DFT-PBE run on HfVCSi (P4/mmm, #123), at the lattice parameters of HfZrCSi finished: density of states within about 0.2 eV of the Fermi level = 0.774 states/eV per atom, mean Fermi velocity = 2.388 10⁵ m/s, spin polarisation near the Fermi level = 62.63 %, largest spin moment on one atom = 0.966 μB
DFT-PBEsol run on TiWRuAl (F-43m, #216) finished: density of states within about 0.2 eV of the Fermi level = 1.250 states/eV per atom, mean Fermi velocity = 2.927 10⁵ m/s
DFT-PBE run on rock-salt ScS finished: density of states within about 0.2 eV of the Fermi level = 0.540 states/eV per atom, mean Fermi velocity = 7.163 10⁵ m/s, shear modulus (Hill average) = 55.04 GPa, Young's modulus (Hill average) = 139.7 GPa, elastic constant C11 = 242.2 GPa, elastic constant C12 = 30.45 GPa
AM05 run on NaCl-type ScSe finished: density of states within about 0.2 eV of the Fermi level = 0.586 states/eV per atom, mean Fermi velocity = 6.746 10⁵ m/s, shear modulus (Hill average) = 42.91 GPa, Young's modulus (Hill average) = 111.0 GPa, elastic constant C11 = 221.1 GPa, elastic constant C12 = 24.14 GPa
DFT-PBEsol run on CaF2-type PtGa2, at 6 GPa finished: density of states within about 0.2 eV of the Fermi level = 0.356 states/eV per atom, mean Fermi velocity = 11.14 10⁵ m/s, Drude plasma energy (mean over directions) = 8.504 eV, resistivity times mean free path, ρλ (mean over directions) = 7.876 10⁻¹⁶ Ω m²
AM05 run on TaTiMo (P3m1, #156), at the lattice parameters of TaWMo finished: density of states within about 0.2 eV of the Fermi level = 1.138 states/eV per atom
DFT-r2SCAN run on WGeSi (I4mm, #107) finished: density of states within about 0.2 eV of the Fermi level = 0.102 states/eV per atom
DFT-PBEsol run on VZrTiN3 (I4mm, #107) finished: density of states within about 0.2 eV of the Fermi level = 0.548 states/eV per atom, shear modulus (Hill average) = 157.1 GPa, Young's modulus (Hill average) = 396.9 GPa, elastic constant C11 = 511.9 GPa, elastic constant C12 = 234.1 GPa, elastic constant C13 = 128.7 GPa
DFT-PBEsol run on SrSn2Sb2 (P-3m1, #164) finished: density of states within about 0.2 eV of the Fermi level = 0.557 states/eV per atom, elastic constant C11 = 54.38 GPa, elastic constant C12 = 58.25 GPa, elastic constant C13 = 14.04 GPa, elastic constant C33 = 61.05 GPa, elastic constant C44 = 11.76 GPa
DFT-r2SCAN run on D022 TiAl3, under uniaxial strain of +1.6% in the [001] direction finished: density of states within about 0.2 eV of the Fermi level = 0.385 states/eV per atom, mean Fermi velocity = 5.235 10⁵ m/s, Drude plasma energy (mean over directions) = 4.461 eV, Drude plasma energy (in the basal plane) = 4.625 eV, Drude plasma energy (along c) = 4.116 eV, resistivity times mean free path, ρλ (mean over directions) = 14.55 10⁻¹⁶ Ω m²
DFT-PBEsol run on L12 Zr3Al, at 2 GPa finished: density of states within about 0.2 eV of the Fermi level = 0.705 states/eV per atom, mean Fermi velocity = 3.510 10⁵ m/s, Drude plasma energy (mean over directions) = 3.879 eV, resistivity times mean free path, ρλ (mean over directions) = 14.23 10⁻¹⁶ Ω m²
DFT-r2SCAN run on TiTaW2 (P4mm) finished: density of states within about 0.2 eV of the Fermi level = 1.097 states/eV per atom, mean Fermi velocity = 4.290 10⁵ m/s, Drude plasma energy (mean over directions) = 6.400 eV, Drude plasma energy (in the basal plane) = 6.876 eV, Drude plasma energy (along c) = 5.322 eV, resistivity times mean free path, ρλ (mean over directions) = 6.134 10⁻¹⁶ Ω m²
DFT-PBEsol run on Pt2Ga3 (P-3m1) finished: density of states within about 0.2 eV of the Fermi level = 0.228 states/eV per atom, Drude plasma energy (mean over directions) = 5.152 eV, Drude plasma energy (in the basal plane) = 5.643 eV, Drude plasma energy (along c) = 3.993 eV, resistivity times mean free path, ρλ (mean over directions) = 16.95 10⁻¹⁶ Ω m², resistivity times mean free path, ρλ (in the basal plane) = 14.52 10⁻¹⁶ Ω m²
DFT-PBE run on ZrWN (P3m1, #156) finished: density of states within about 0.2 eV of the Fermi level = 0.336 states/eV per atom, mean Fermi velocity = 6.033 10⁵ m/s, Drude plasma energy (mean over directions) = 4.906 eV, Drude plasma energy (in the basal plane) = 4.714 eV, Drude plasma energy (along c) = 5.270 eV, resistivity times mean free path, ρλ (mean over directions) = 13.40 10⁻¹⁶ Ω m²
PBE+SOC run on TiRuPtSi2 (I-4m2, #119), at the lattice parameters of ZrRuPtSi2 finished: density of states within about 0.2 eV of the Fermi level = 0.546 states/eV per atom
DFT-r2SCAN run on alpha-Sn, +0.5% equibiaxial strain in (001) finished: density of states within about 0.2 eV of the Fermi level = 0.032 states/eV per atom, energy relative to the unstrained cell = 0.376 meV/atom, mean in-plane stress, positive in tension = 0.328 GPa